With r²SCAN, we obtain for LiB₅O₇(OH)₂ (space group P2₁/c) an avg. Bader charge (Li) of 0.91 e, an avg. Bader charge (H) of 0.65 e, an avg. Bader charge (B) of 2.43 e and an avg. Bader charge (O) of -1.60 e. With r²SCAN, we obtain for La₁₂ZnSi₅ (space group Immm) a real part of the relative permittivity at 633 nm of -2.9 and an optical dielectric constant (imaginary part, 633 nm) of 22. With r2SCAN+U, we obtain for Li₂BaNpF₈ (space group C2) a shortest Li–F bond length of 1.89 Å, a shortest Np–F bond length of 2.24 Å and a shortest Ba–F bond length of 2.59 Å. With r²SCAN, we obtain for Na₂GaBS₄ (space group I4̄) an energy above the convex hull of 43 meV/atom, an E_coh of 3.86 eV atom⁻¹ and a theoretical density of 2.69 g/cc. With r2SCAN+rVV10, we obtain for CuClF10 (space group P21/c) an electron effective mass of 2.90 m₀. Calculations on La₁₂SnGe₄S₂₈ (space group P1) with r²SCAN yield a zz component of the Sn electric-field-gradient tensor in its principal axis system of 1.71 ×10²¹ V/m² and a Sn quadrupolar asymmetry parameter ηQ of 0.31. With r2SCAN+rVV10, we obtain for PdBr₃ (space group C2/c) a number of electrons in occupied 4d states per Pd atom of 8.7, a centroid of the occupied Pd 4d PDOS (E_VBM = 0) of -3.05 eV, a number of electrons in occupied 4p states per Br atom of 5.2 and a centroid of the occupied Br 4p PDOS (E_VBM = 0) of -2.34 eV. Calculations on KInP2O7 (space group P21/c) with r²SCAN yield a number of electrons in occupied 3p states per K atom of 6.0, a centroid of the occupied K 3p PDOS (E_VBM = 0) of -11.02 eV, a number of electrons in occupied 5s states per In atom of 0.5, a centroid of the occupied In 5s PDOS (E_VBM = 0) of -6.45 eV, a number of electrons in occupied 5p states per In atom of 0.8 and a centroid of the occupied In 5p PDOS (E_VBM = 0) of -4.73 eV.